First-principles data

Task: estimate the LAK on r²SCAN geometries result for an O atom (bonded to 3 Ga; 2.58 Å from the defect) at an O vacancy (charge +2; the missing O was bonded to 1 In and 2 Ga; nearest metals Ga at 2.0 Å, Ga at 2.3 Å, In at 2.5 Å, Ga at 2.9 Å and Ga at 3.1 Å) in amorphous In-Ga oxide (In:Ga = 1:2) (remark: such values missed their lab check; a learned potential made the glass).
Answer: quadrupole coupling C_Q of ¹⁷O 5.46 MHz

Q: What does binary-encounter-Bethe (BEB) theory on G0W0 levels//ωB97X-D3(BJ) give for gaseous Sn(O)Me2 (name: dimethyloxotin) (remark: not checked against measurements)?
A: The electron-impact ionization rate coefficient (Maxwellian electrons, kT = 2 eV) is 4.5e-16 m³/s, the electron-impact ionization rate coefficient (Maxwellian electrons, kT = 3 eV) is 3.2e-15 m³/s, the electron-impact ionization rate coefficient (Maxwellian electrons, kT = 5 eV) is 1.9e-14 m³/s and the electron-impact ionization rate coefficient (Maxwellian electrons, kT = 10 eV) is 9.3e-14 m³/s.

Q: What does B2GP-PLYP-D3(BJ)//ωB97X-D3(BJ) give for gaseous MoF5(NiPr2) (name: (diisopropylamido)pentafluoromolybdenum) (remark: not checked against measurements; spin-contaminated)?
A: The anion vertical detachment energy is 4.12 eV.

Task: estimate the rev-vdW-DF2 result for the band of the antisymmetric C-H stretch of CH3 bonded to three Mo (one mode per cell) at the reacting site after the step AlMe2(OiPr) → AlMe(OiPr)* + Me* on bare Mo(110) (1.1 nm² cell) (remark: not checked against measurements; the product may have lower forms).
Answer: infrared intensity (per cell, field normal to the surface) 0.0 km/mol

Task: estimate the PBEsol at r²SCAN's lattice result for the sulfur-vacancy pair (S_{N}–V_{N}) in GaN (charge 0, Cs symmetry, local vibrational mode: the highest of 3, mainly a stretch of Ga-S, in a phonon gap) (remark: its lab check passed, but had no case like this; the structure may be metastable in r2SCAN).
Answer: harmonic wavenumber 371 cm-1

Task: estimate the rev-vdW-DF2 result for the reaction N2O* → N2* + O* on Ru(0001) precovered with 2.9 CH2CHCH2 per nm² (1.02 nm² cell) (remark: not checked against measurements).
Answer: reaction energy (each species adsorbed separately) -2.56 eV

Q: What does HSE06 ΔSCF on r²SCAN+rVV10 geometries give for a surface Al atom (bonded to F and 3 N; 1.7 Å below the adsorbate-free surface's top heavy atom) beside intact adsorbed EtSH on AlN(0001) surface with three F atoms per four surface Al atoms (surface coverage 1.00 nm⁻²) (remark: its lab check passed, but had no case like this; the slab has an unscreened polarization field; the slab's own field lowers the top's lines by roughly 0.55 eV against the substrate's; its calibration, in a metal, may not carry over; a bond of the surface opens)?
A: The core-level Al 2p3/2 binding energy (from the vacuum level of the adsorbate-free surface, calibrated to one measured line) is 79.65 eV.

Task: estimate the r2SCAN result for cubic RuSi (Pm-3m) (under (110)[1-10] shear, all other stress components relaxed) (remark: past the first instability in r2SCAN).
Answer: shortest Ru-Ru distance (among the unstrained crystal's neighbours, at the highest stress) 2.74 Å, longest Ru-Ru distance (among the unstrained crystal's neighbours, at the highest stress) 3.19 Å, shortest Si-Si distance (among the unstrained crystal's neighbours, at the highest stress) 2.74 Å, longest Si-Si distance (among the unstrained crystal's neighbours, at the highest stress) 3.19 Å, shortest Ru-Si distance (among the unstrained crystal's neighbours, at the highest stress) 2.5 Å and longest Ru-Si distance (among the unstrained crystal's neighbours, at the highest stress) 2.59 Å

Task: estimate the r²SCAN+rVV10//rev-vdW-DF2 result for the dissociation of adsorbed CH3CHCHC into adsorbed CH2CHCHC and H on Co(0001) (remark: not checked against measurements).
Answer: reaction energy (each species adsorbed separately) -0.16 eV

Task: estimate the harmonic transition-state theory on optB88-vdW//rev-vdW-DF2 result for H loss from adsorbed SiH2I2 to give SiHI2* and H* on the Ni/Si termination of NiSi(111) after preadsorption of 5.2 I atoms nm⁻² (cell cross-section 1.16 nm^2) (remark: the same calculation in rev-vdW-DF2 missed its lab check on clean surfaces' barriers; it may split as it lands; the layer rearranges into a higher form than its reference, and a lower one may exist).
Answer: log10 of the forward rate constant in s⁻¹ (200 °C) 3.3, log10 of the forward rate constant in s⁻¹ (300 °C) 4.8 and log10 of the forward rate constant in s⁻¹ (400 °C) 5.9

Task: estimate the r²SCAN+rVV10 result for a neutral In atom on Si's site in hydrogen-terminated Si(001)-2×1 surface with an in-plane strain of −3.0% (slab area 2.22 nm² per cell).
Answer: change in the cell's outward dipole (with In in the top atomic layer, from the slab with In in the ninth atomic layer) -0.12 e Å, change in the cell's outward dipole (with In in the second atomic layer, from the slab with In in the ninth atomic layer) 0.03 e Å, change in the cell's outward dipole (with In in the third atomic layer (between the dimer rows), from the slab with In in the ninth atomic layer) -0.07 e Å, change in the cell's outward dipole (with In in the third atomic layer (under a dimer row), from the slab with In in the ninth atomic layer) -0.16 e Å, change in the cell's outward dipole (with In in the fourth atomic layer (between the dimer rows), from the slab with In in the ninth atomic layer) 0.09 e Å and change in the cell's outward dipole (with In in the fourth atomic layer (under a dimer row), from the slab with In in the ninth atomic layer) -0.01 e Å

Task: estimate the DD-RSH-CAM + a hydrogenic model with r²SCAN's band mass result for a lithium-on-antimony substitution (Li_{Sb}) in monoclinic BiSbTe3 (P2/m) (chemically ordered alloy) (remark: an unsure finite-size correction; spin-orbit coupling matters here, and is left out; this method missed its lab check).
Answer: transition level above valence band (0/-1) 0.00 eV, transition level below conduction band (0/-1) 0.47 eV, transition level above valence band (-1/-2) 0.00 eV and transition level below conduction band (-1/-2) 0.47 eV

Task: estimate the HSE06 result for interstitial H near the interface of nitrided SiO2 on Si0.75Ge0.25(110) strained to Si (0.5 Å into the amorphous SiO2 from interface 1, bonded to 1 N at charge +1, bonded to 1 Si at charge -1) (remark: one site in one model; a metastable level; the H stays a proton, with its electrons on the stack's own atoms; this method missed its lab check).
Answer: transition level above valence band of Si0.75Ge0.25 (0/-1) 0.66 eV, transition level below conduction band of Si0.75Ge0.25 (0/-1) 0.23 eV, transition level above valence band of amorphous SiO2 (0/-1) 4.44 eV and transition level below conduction band of amorphous SiO2 (0/-1) 3.03 eV

Q: What does HSE06 give for the magnesium-nitrogen pair (Mg_{B}–N_{B}) in h-BN (P63/mmc) (at the measured lattice, charge +2, spin 1/2, about C1 symmetry, nucleus: Mg with 4 N at 1.94 to 2.11 Å, part of the defect, 1.97 Å from the atom with the most spin) (remark: the isotropic part lacks core polarization)?
A: The principal ²⁵Mg hyperfine value (smallest in size) is 6.24 MHz, the principal ²⁵Mg hyperfine value (middle in size) is 8.04 MHz and the principal ²⁵Mg hyperfine value (largest in size) is 8.28 MHz.

Task: estimate the HSE06-D3(BJ)//r²SCAN+rVV10 result for the etch step (*Ge)2(*GeH)Ge• + SF4(g) → (*Ge)2(*GeH)GeF + SF3(g) (the dangling bond taking F from SF4) on Ge(100)-(2×1), with one H on each dimer atom (1.28 nm² cell) (remark: not checked against measurements).
Answer: adsorption energy before reaction (negative if bound) -0.38 eV

Q: What does PBEsol on rescaled r²SCAN geometries give for an isolated 1.17 nm thick (110) slab of cubic Nb (Im-3m) (thickness: 5 atomic layers, adsorbate: O (ordered, top side only), coverage: 6.4 atoms/nm²) (remark: not checked against measurements)?
A: The adsorption energy per O atom (against ½ O2, negative if bound, without zero-point energy) is -4.52 eV.

Task: estimate the HSE06 on r²SCAN geometries result for an O atom (bonded to 3 In and 1 Zn at 1.98 to 2.25 Å) in amorphous indium zinc oxide with an atomic In:Zn ratio of 5:1 (non-defective cell, melt-quench realization 7) (remark: such values missed their lab check; a learned potential made the glass).
Answer: quadrupole coupling C_Q of ¹⁷O 1.84 MHz

Task: estimate the HSE06 result for a nitrogen interstitial defect (N_{i}) in cubic Sc2O3 (Ia-3) (remark: a lower state may be missing; the host's gap may be too narrow; this method missed its lab check).
Answer: transition level above valence band (+3/+2) 0.89 eV, transition level below conduction band (+3/+2) 4.82 eV, transition level above valence band (0/-1) 2.89 eV and transition level below conduction band (0/-1) 2.83 eV

Task: estimate the HSE06 ΔSCF result for a Si atom (bonded to 1 H at 1.48 Å and 3 Si at 2.33 to 2.34 Å; bonded to the added H; 1.9 Å into the Si from the interface) at P on Si's site with added H (charge 0; 3.2 Å into the Si from the interface) in a stack of SiO2/Si(001) (remark: atoms' shifts narrowly missed their lab check; one small model of the interface; the frozen core made Si's shifts 12% too large in test molecules).
Answer: core-level Si 2p binding-energy shift (relative to the mean line inside the Si without the defect) -0.18 eV

Q: What does rev-vdW-DF2 give for the band of the antisymmetric C-H stretch of CH2 bonded to C and N (mixed with the antisymmetric C-H stretch of CH3 bonded to N; one mode per cell) at the reacting site after the step (O)2Hf(NEtMe)2* + H2O → (O)2Hf(NEtMe)(OH)* + HNEtMe (earlier: Hf(NEtMe)4 binds at O-H and loses NEtMe as HNEtMe, then the grafted group loses NEtMe as HNEtMe to another O-H) on OH-terminated amorphous SiO2 (4.1 OH nm⁻²) (supercell cross-section 1.5 nm²) (remark: such values missed their lab check in r2SCAN+rVV10; one small patch, and a learned potential made the glass; the product may have lower forms)?
A: The harmonic wavenumber is 2937 cm-1.

Task: estimate the r²SCAN with half a core hole result for an O atom (neighbours Zn at 2.03 Å (which has 5 O), In at 2.06 Å (5 O), In at 2.14 Å (5 O), In at 2.34 Å (6 O)) in amorphous indium gallium zinc oxide with an atomic ratio of In:Ga:Zn = 5:1:6 (quenched structure 5, no defects, broadening of 1 eV, energy axis shifted so the ZnO peak matches experiment) (remark: not checked against measurements; a learned potential made the glass).
Answer: peak cross-section of the O K-edge absorption (1st of 2 peaks) 1.14 Mb and peak cross-section of the O K-edge absorption (2nd of 2 peaks) 1.00 Mb

Q: What does TASK give for V_N near the SiO2/GaN(1-100) interface (in the GaN, 0.5 Å away from interface 1, site bonded to 3 gallium and 1 silicon atoms) (remark: one site in one model; includes a wider rearrangement of the stack; the carrier is trapped on other atoms nearby; the same calculation in HSE06 missed its lab check)?
A: The effective correlation energy U (charge +1) is 1.46 eV, the effective correlation energy U (charge 0) is -0.31 eV and the effective correlation energy U (charge -1) is 1.68 eV.

Task: estimate the r2SCAN result for Mn solute at the Ir(111)∥bcc-Ta(110) CSL interface (solute coverage 1 atom per 0.77 nm², 6:5 coincidence cell, 19.5° rotation, Ta strained 0.8% and -1.3%) (remark: not checked against measurements; an idealized interface, with no sites tried inside the Ta).
Answer: segregation energy from a substitutional site in bulk Ir (negative if bound) (most stable site) -0.06 eV

Q: What does PBE0-D3(BJ)//ωB97X-D3(BJ) give for the entrance-channel complex of the gas-phase SiBr(OH)3 + H2O → Si(OH)4 + HBr protolysis (spin-zero state) (remark: not checked against measurements)?
A: The enthalpy at 298 K relative to the separated reactants is -28.6 kJ/mol.

Task: estimate the B2GP-PLYP-D3(BJ)//ωB97X-D3(BJ) result for the gas-phase dissociative ionization e⁻ + Nb(SiMe3)Cl4 → Nb(SiMe3)Cl3 + Cl⁺ + 2 e⁻ (remark: not checked against measurements).
Answer: thermochemical threshold energy at 0 K 16.34 eV

Task: estimate the HSE06-D3(BJ) on r²SCAN+rVV10 geometries result for a parallel GaS bilayer at 50% of the interlayer displacement from AbbA BccB to AbbA CaaC stacking (vertical pressure Pz = 4 GPa, site labels in bottom-up order, uppercase anions) (remark: not checked against measurements; sensitive to the layer spacing, which this method didn't relax).
Answer: energy (enthalpy) relative to AbbA BccB stacking 47.93 meV per unit cell

Task: estimate the transition-state theory on rev-vdW-DF2//r²SCAN+rVV10 result for the reaction GeH3SiH3(g) → GeH2SiH3* + H* (dissociative adsorption) at neighbouring atoms of two dimers in one row (bare Si and bare Si) on clean 2×1-reconstructed Si(001) (slab area 2.36 nm² per cell) (remark: r2SCAN+rVV10 missed its lab check on barriers).
Answer: log10 of the rate of crossing the barrier in s⁻¹ (from the gas at 1 Torr, per free site, 400 °C) 3.7, log10 of the rate of crossing the barrier in s⁻¹ (from the gas at 1 Torr, per free site, 600 °C) 3.0, log10 of the rate of crossing the barrier in s⁻¹ (from the gas at 1 Torr, per free site, 800 °C) 2.7, log10 of the rate of crossing the barrier in s⁻¹ (from the gas at 1 Torr, per free site, 1000 °C) 2.4, log10 of the rate constant of crossing the barrier in s⁻¹ (from the adsorbed state, 400 °C) 10.0 and log10 of the rate constant of crossing the barrier in s⁻¹ (from the adsorbed state, 600 °C) 10.4

Task: estimate the PBE0-D3(BJ)//ωB97X-D3(BJ) result for gaseous NbF4(OtBu) (name: (tert-butoxo)tetrafluoroniobium) (remark: not checked against measurements).
Answer: vertical ionization energy 11.39 eV, adiabatic ionization energy (the cation is in loosely held pieces) 9.60 eV, vertical electron affinity 0.50 eV, adiabatic electron affinity 1.34 eV and anion vertical detachment energy 2.10 eV

Q: What does HSE06 on r²SCAN geometries give for a Zn atom (bonded to 4 O at 1.93 to 2.05 Å) in amorphous indium zinc oxide with an atomic In:Zn ratio of 1:5 (non-defective cell, melt-quench realization 3) (remark: such values missed their lab check; a learned potential made the glass)?
A: The quadrupole coupling C_Q of ⁶⁷Zn is -27.8 MHz.

Task: estimate the binary-encounter-Bethe (BEB) theory on Hartree-Fock orbitals with an ωB97M-V threshold result for gaseous Ni(OH)(dmamp) (name: (1-dimethylamino-2-methyl-2-propoxo)(hydroxo)nickel) (remark: not checked against measurements; its ionization threshold is unsure).
Answer: peak total electron-impact ionization cross section 22.2 Å² and electron energy at the peak of the ionization cross section 89 eV

Q: What does RPBE//r²SCAN+rVV10 give for the reaction N(g) → N(surface) on W(110) slab, initially bare, with N surface coverage of 4.7 atoms per square nanometre (0.85 nm^2 surface supercell) (remark: r2SCAN+rVV10 missed its lab check)?
A: The mean reaction energy (from zero up to this coverage) is -6.61 eV.

Task: estimate the DD-r²SCAN result for an iron-on-silicon substitution (Fe_{Si}) in zinc-blende Si0.5Ge0.5 (ordered alloy, lowest-energy configuration for each charge state) (remark: not checked against measurements).
Answer: transition level above valence band (-1/-2) 1.02 eV, pressure coefficient of the transition level's height above the valence band (-1/-2) 4 meV/GPa and pressure coefficient of the transition level's depth below the conduction band (-1/-2) -20 meV/GPa